Simulation summary

1. bare p(2×2) buckled-dimer (100) surface of silicon modified by adding 10.2 fluorine atoms per square nanometer, recoil ejection of SiF2 from the surface, surface-normal impulse toward the vacuum on all of SiF2, linked to the slab by 2 Si–Si bonds, its Si located 1.49 Å below the uppermost atom, 1.18 nm² cell at 0 K: r²SCAN (remark: Bader's method divides the host's own bonds unreliably) pre-kick Bader charge of the kicked Si 1.54 e, average QTAIM charge of the Si atoms directly bonded to it before the impulse 0.00 e